According to SevenNet-0 (machine-learned potential), Hf5C4Se (R-3m) has a formation energy per atom of -1.1 eV/atom.
According to GGA-PBEsol, Mg6Zr3Sc5 (Amm2) (Amm2 configuration, 25% heteroatomic pairs) has a formation energy per atom of 0.0 eV/atom.
According to PET-OMat-S (machine-learned potential), TiV2CrN4 (R3m) has a formation energy per atom of -1.1 eV/atom.
At the BEEF-vdW level, TiRuSi (Pnma) shows a formation energy per atom of -0.8 eV/atom.